Calculated properties

Crystal & Symmetry & Case & Functional & Remark & Result \\
\hline
CuPt-ordered InGaP2 & R3m & +3% biaxial strain in the (10-10) plane & PBEsol & - & E$_{strain}$ 17.24 meV per atom; mean in-plane stress σ$_∥$ (positive = tensile) 4.077 GPa \\
NiAs-type barium monoxide & - & -1% biaxial strain in the (10-10) plane & AM05 & - & E$_{strain}$ 1.778 meV per atom; mean in-plane stress σ$_∥$ (positive = tensile) -1.413 GPa \\
α-tungstic oxide & #130 & -3% uniaxial strain along [110] & PBEsol & - & E$_{strain}$ 9.317 meV per atom; uniaxial stress σ (positive in tension) -7.956 GPa \\
GaAl4N2P3 & I-4m2 & -0.8% biaxial strain in the (001) plane & SG4 & - & E$_{strain}$ 0.951 meV per atom; mean in-plane stress σ$_∥$ (positive = tensile) -1.205 GPa \\
CsRbNa2Ti2O6 & Amm2 & +2.4% uniaxial strain along [100] & PBEsol & - & E$_{strain}$ 5.227 meV per atom; uniaxial stress σ (positive in tension) 4.586 GPa \\
B$_2$PSb & #160 & +2% uniaxial strain along [11-20] & SevenNet-l3i5+D3(BJ) (machine-learned potential) & - & E$_{strain}$ 3.092 meV per atom; uniaxial stress σ (positive in tension) 3.418 GPa \\
Ca$_3$AlGa$_2$Si$_2$NbO$_{14}$ & #5 & -0.5% uniaxial strain along [100] & r2SCAN & - & E$_{strain}$ 0.114 meV per atom; uniaxial stress σ (positive in tension) -0.593 GPa \\
BaMgZrSe$_4$ & #125 & +2.4% biaxial strain in the (001) plane & PET-OMat-S (machine-learned potential) & - & E$_{strain}$ 5.244 meV per atom; mean in-plane stress σ$_∥$ (positive = tensile) 1.011 GPa \\
InGa$_2$P$_2$Sb & #44 & -0.75% uniaxial strain along [010] & LDA & - & E$_{strain}$ 0.469 meV per atom; uniaxial stress σ (positive in tension) -0.790 GPa \\
Ga3AlN4 & P-43m & +0.8% biaxial strain in the (001) plane & PBEsol & - & E$_{strain}$ 1.089 meV per atom; mean in-plane stress σ$_∥$ (positive = tensile) 2.026 GPa \\
InAl$_5$As$_3$P$_3$ & #156 & -3% biaxial strain in the (0001) plane & GFN1-xTB (tight binding) & - & E$_{strain}$ 17.33 meV per atom; mean in-plane stress σ$_∥$ (positive = tensile) -4.315 GPa \\
Cd3GeI8 & R-3m & +0.5% biaxial strain in the (0001) plane & rVV10 & - & E$_{strain}$ 0.262 meV per atom; mean in-plane stress σ$_∥$ (positive = tensile) 0.228 GPa \\
Au (gold) & - & -1.5% biaxial strain in the (111) plane & r2SCAN & doubtful: the k-mesh, or the interpolation on it, may be too coarse & E$_{strain}$ 1.943 meV per atom; mean in-plane stress σ$_∥$ (positive = tensile) -2.077 GPa \\
PbCd3Se2S2 & C2 & +1.5% shear strain between [001] and [010] & SevenNet-l3i5 (machine-learned potential) & - & E$_{strain}$ 0.184 meV per atom; shear stress component 0.130 GPa \\
W$_2$SnS$_3$Se$_3$ & #8 & +0.8% biaxial strain in the (001) plane & r2SCAN+D3(BJ) & - & E$_{strain}$ 1.557 meV per atom; mean in-plane stress σ$_∥$ (positive = tensile) 1.462 GPa \\
Al$_2$NP & #156 & +1% biaxial strain in the (0001) plane, other dimensions held & vdW-DF2 & - & E$_{strain}$ 2.224 meV per atom; mean in-plane stress σ$_∥$ (positive = tensile) 2.283 GPa \\
NbRh2Al3 & P4/mmm & +1% biaxial strain in the (001) plane & PET-OMat-S (machine-learned potential) & - & E$_{strain}$ 2.165 meV per atom; mean in-plane stress σ$_∥$ (positive = tensile) 2.353 GPa \\
MoPt3 & Pmmn & -1.6% biaxial strain in the (100) plane & MEAM (force field) & - & E$_{strain}$ 9.675 meV per atom; mean in-plane stress σ$_∥$ (positive = tensile) -6.921 GPa \\
Ba$_2$Zn$_2$AsSbF$_2$ & #99 & -1% uniaxial strain along [100] & PBEsol & - & E$_{strain}$ 0.321 meV per atom; uniaxial stress σ (positive in tension) -0.641 GPa \\
CsRbGeBr$_4$ & #107 & +1% biaxial strain in the (110) plane & MACE-MPA-0+D3(BJ) (machine-learned potential) & - & E$_{strain}$ 0.648 meV per atom; mean in-plane stress σ$_∥$ (positive = tensile) 0.265 GPa \\
AlSiP & P3m1 & -4.5% biaxial strain in the (0001) plane & r2SCAN & - & E$_{strain}$ 58.65 meV per atom; mean in-plane stress σ$_∥$ (positive = tensile) -10.80 GPa \\
Ge3N4 & P31c & +1.2% uniaxial strain along [11-20] & r2SCAN & - & E$_{strain}$ 1.425 meV per atom; uniaxial stress σ (positive in tension) 3.083 GPa \\
ordered Ga$_{0.5}$Al$_{0.5}$BN$_2$ & #160 & +0.5% biaxial strain in the (0001) plane & PBEsol & - & E$_{strain}$ 0.653 meV per atom; mean in-plane stress σ$_∥$ (positive = tensile) 2.730 GPa \\
Al$_2$CO (aluminium monoxycarbide) & #115 & -1% biaxial strain in the (001) plane & PBEsol & - & E$_{strain}$ 1.561 meV per atom; mean in-plane stress σ$_∥$ (positive = tensile) -2.208 GPa \\
CaZn$_2$P$_2$ & #164 & +4.5% uniaxial strain along [11-20] & r2SCAN & - & E$_{strain}$ 15.91 meV per atom; uniaxial stress σ (positive in tension) 5.766 GPa \\
Pt$_2$AgAu$_5$ & #139 & -3% uniaxial strain along [110], other dimensions held & PET-OMAD-S (machine-learned potential) & - & E$_{strain}$ 9.937 meV per atom; uniaxial stress σ (positive in tension) -6.817 GPa \\
sphalerite (zinc(II) sulfide) & - & -1% uniaxial strain along [001] & PBEsol & - & E$_{strain}$ 0.395 meV per atom; uniaxial stress σ (positive in tension) -0.572 GPa \\
open-framework Si (Si24) & Cmcm & -0.5% biaxial strain in the (010) plane & PBEsol & - & E$_{strain}$ 0.607 meV per atom; mean in-plane stress σ$_∥$ (positive = tensile) -0.862 GPa \\
MgCd7SSe7 & P3m1 & -1.5% biaxial strain in the (0001) plane & r2SCAN & - & E$_{strain}$ 3.341 meV per atom; mean in-plane stress σ$_∥$ (positive = tensile) -1.286 GPa \\
HfCo2Ga & Fm-3m & -3% uniaxial strain along [111] & HSE12 & doubtful & E$_{strain}$ 10.95 meV per atom; uniaxial stress σ (positive in tension) -8.174 GPa \\
L21 NbRu$_2$Al & - & +1.6% uniaxial strain along [001] & HSE06 & - & E$_{strain}$ 4.384 meV per atom; uniaxial stress σ (positive in tension) 6.061 GPa \\
ordered Hg$_{0.25}$Zn$_{0.75}$Se$_{0.5}$Te$_{0.5}$ & #156 & +3% uniaxial strain along [11-20], other dimensions held & r2SCAN & - & E$_{strain}$ 5.642 meV per atom; uniaxial stress σ (positive in tension) 2.157 GPa \\